Calculated properties

With LAK on r2SCAN geometries, we obtain for GaN (P63mc) with Ge on 2.08% of the N sites (9.2×10²⁰ cm⁻³) (periodic array of neutral dopants, at the undoped r2SCAN lattice, no spin-orbit coupling) (remark: not checked against measurements; the valence band edge is ill-defined) a computed mean energy of the minority-spin Ge p level in the gap (above the valence band edge) of 1.06 eV, a computed bottom of the minority-spin Ge p level in the gap (above the valence band edge) of 0.79 eV, a computed top of the minority-spin Ge p level in the gap (above the valence band edge) of 1.24 eV, a filling of the minority-spin Ge p level in the gap of 66 % and a share on Ge of the minority-spin Ge p level in the gap of 30 %.